We ran HSE06 on a nearest-neighbor V_Si–N_C pair in 4H-SiC [No. 186] (4H polytype, charge 0, spin 3/2, on the hexagonal site of C and the quasi-cubic site of Si, about Cs symmetry, nucleus: C with 3 Si at 1.84 Å, with the most spin, mean of 3 alike) (remark: a state with opposed spins is lower; not HSE06's ground state) and found that its principal ¹³C hyperfine coupling constant of smallest magnitude is 13.8 MHz, its ¹³C hyperfine tensor eigenvalue with the second-largest absolute value is 14.0 MHz, its largest-magnitude principal value of the ¹³C hyperfine tensor is 77.8 MHz and its core-polarization contribution to the ¹³C isotropic hyperfine coupling constant is -24.4 MHz.

When O on C's site next to a vacancy of C in C [Fd-3m] (charge -2, spin 1, about Cs symmetry, nucleus: C with 4 C at 1.54 to 1.55 Å, 2.43 Å from the atom with the most spin, mean of 2 alike) is calculated with HSE06, the principal ¹³C hyperfine coupling constant of smallest magnitude is 13.8 MHz, the ¹³C hyperfine tensor eigenvalue with the second-largest absolute value is 13.9 MHz, the largest-magnitude principal value of the ¹³C hyperfine tensor is 19.7 MHz and the core-polarization contribution to the ¹³C isotropic hyperfine coupling constant is -1.72 MHz.

We ran HSE06 on a nearest-neighbor Ge_Si–C_O pair in quartz (SiO2) [No. 154] (charge 0, spin 1, about C1 symmetry, nucleus: C with 1 Si at 1.79 Å and 1 Ge at 1.85 Å, part of the defect and with the most spin) and found that its principal ¹³C hyperfine coupling constant of smallest magnitude is 61.1 MHz, its ¹³C hyperfine tensor eigenvalue with the second-largest absolute value is 169 MHz, its largest-magnitude principal value of the ¹³C hyperfine tensor is 176 MHz and its core-polarization contribution to the ¹³C isotropic hyperfine coupling constant is -83.0 MHz.

We ran HSE06 on C on Si's site next to S on Si's site in diamond cubic Si [Fd-3m] (charge +1, spin 1/2, about C3v symmetry, nucleus: C with 3 Si at 1.91 Å, part of the defect and with the most spin) (remark: sensitive to the k-mesh; rough, as it's sensitive to the k-mesh) and found that its principal ¹³C hyperfine coupling constant of smallest magnitude is 23.3 MHz, its ¹³C hyperfine tensor eigenvalue with the second-largest absolute value is 23.3 MHz, its largest-magnitude principal value of the ¹³C hyperfine tensor is 180 MHz and its core-polarization contribution to the ¹³C isotropic hyperfine coupling constant is -62.8 MHz.